Al2 O3, Mgᵢ migration, θ-phase, q = +2 by HSE06 (remark: this method missed its lab check) → ΔEm ([0 1 0] direction) 0.47 eV
O3 Sr1 Ti1, migration of the N(O)–V(O) pair, tetragonal, q = +1 by RPA+ on r2SCAN's orbitals (remark: The test that the top is a first-order saddle didn't settle; this method missed its lab check) → activation energy for 3D migration 1.46 eV
HfO2, N migration by the vacancy mechanism, monoclinic, on O's site, paired with a vacancy of O, charge -1 by RPA+ on HSE06's orbitals (remark: this method missed its lab check) → ΔEm ([0 1 0] direction) 3.38 eV
O1 Zn1, Hᵢ migration, wurtzite, q = +1 by RPA+ on r2SCAN's orbitals (remark: this method missed its lab check) → activation energy for 3D migration 0.74 eV
cubic Ir (#225), migration of the Cr(Ir)–V(Ir) pair, fcc by r2SCAN → migration barrier for 3D diffusion 2.49 eV, maximum E_saddle among steps that move the dopant 1.58 eV, activation energy for diffusion 4.25 eV, monovacancy formation energy 1.58 eV, vacancy–solute binding energy (positive values indicate attraction) -0.18 eV
cubic B1 N1 (#216), migration of the Ti(B)–V(B) pair, zinc-blende, q = -2 by r2SCAN → migration barrier for 3D diffusion 4.95 eV
C1 Si1, migration of the N(C)–V(C) pair, 4H, q = -1 by CCSD(T) embedded in RPA+ (remark: The region's orbitals weren't clearly set apart from the rest in both structures, so the two regions may not be alike; this method missed its lab check) → ΔEm for migration in the (0 0 1) plane 3.86 eV
cubic As1 B1 (#216), Pᵢ migration, zinc-blende, q = +1 by r2SCAN → migration barrier for 3D diffusion 1.42 eV
TaC (Fm-3m), Ti migration by the vacancy mechanism, rock-salt, on Ta's site, paired with a vacancy of Ta by r2SCAN (remark: The lowest form has the vacancy as far from the guest as the definition allows, so they may repel, and be kept together only by the definition) → migration barrier for 3D diffusion 5.32 eV, maximum E_saddle among steps that move the dopant 4.54 eV
InGaAs2, O migration by the interstitial mechanism, ordered zinc-blende, charge 0 by RPA+ on r2SCAN's orbitals → ΔEm for migration in the (0 0 1) plane 1.52 eV
hexagonal Ga1 N1 (#186), Alᵢ migration, wurtzite, q = +3 by HSE06 → ΔEm for migration in the (0 0 1) plane 1.25 eV
As1 Ga1, Laᵢ migration, zinc-blende, q = +3 by RPA+ on HSE06's orbitals → activation energy for 3D migration 1.29 eV
cubic Al5 O12 Y3 (#230), Zrᵢ migration, garnet, q = +4 by HSE06 (remark: In r2SCAN a form with the displaced host atom further from the guest, or the host further rearranged, lies up to 0.2 eV below the lowest compact form) → migration barrier for 3D diffusion 2.02 eV
trigonal O2 Si1 (#154), Hfᵢ migration, α-quartz, q = +4 by r2SCAN (remark: r2SCAN's barrier changed by +0.37 eV from the smaller supercell to the larger, so it may not be converged in the cell's size) → barrier to migration in the [0 0 1] direction 1.13 eV, migration barrier ΔEm in all three dimensions (upper limit) 1.74 eV
tetragonal O2 Ti1 (#141), Moᵢ migration, anatase, q = +4 by r2SCAN (remark: If the spin changes on the way, to 2 unpaired electrons, the barrier in r2SCAN could be as low as 1.45 eV; If the spin changes on the way, to 2 unpaired electrons, the barrier in HSE06 could be as low as 1.45 eV) → migration barrier for 3D diffusion 1.78 eV
H1 Li1, Li vacancy (V(Li)) diffusion, rock-salt, q = -1 by CCSD(T) embedded in RPA+ → E_mig for a single NN jump of 2.83 Å 0.55 eV
monoclinic Ga2 O3 (#12), Moᵢ migration, β-phase, q = +4, unpaired electrons: 2 by HSE06 (remark: r2SCAN's barrier changed by +0.31 eV from the smaller supercell to the larger, so it may not be converged in the cell's size; In r2SCAN a form with the displaced host atom further from the guest, or the host further rearranged, lies up to 0.3 eV below the lowest compact form) → barrier to migration in the [0 0 1] direction 1.36 eV
cubic Mg1 O1 (#225), Inᵢ migration, rock-salt, q = +1 by r2SCAN → migration barrier for 3D diffusion 1.19 eV
rock-salt CaSe (#225), Ca vacancy (V(Ca)) diffusion, ion charge: 2, path: the easiest by r2SCAN+rVV10 on a learned potential's paths → activation barrier for hopping 1.81 eV
GaSb, Be migration by the interstitial mechanism, zinc-blende, charge +2 by RPA+ on HSE06's orbitals (remark: r2SCAN's barrier changed by +0.40 eV from the smaller supercell to the larger, so it may not be converged in the cell's size) → activation energy for 3D migration 0.36 eV
cubic Ga1 P1 (#216), migration of the Si(Ga)–V(Ga) pair, zinc-blende, q = -2 by HSE06 → migration barrier for 3D diffusion 2.65 eV, maximum E_saddle among steps that move the dopant 2.65 eV
hexagonal Mo1 S2 (#194), Naᵢ migration, bulk 2H, q = +1 by r2SCAN (remark: r2SCAN's barrier changed by -0.16 eV from the smaller supercell to the larger, so it may not be converged in the cell's size) → ΔEm for migration in the (0 0 1) plane 1.18 eV
O3 Y2, Clᵢ migration, bixbyite, q = +1 by HSE06 (remark: this method missed its lab check) → activation energy for 3D migration 1.69 eV
orthorhombic Ca1 Fe1 Ni2 O12 P3 (#74), Ca vacancy (V(Ca)) diffusion, ion charge: 2, path: the easiest by r2SCAN+U on a learned potential's paths → activation barrier for hopping 0.90 eV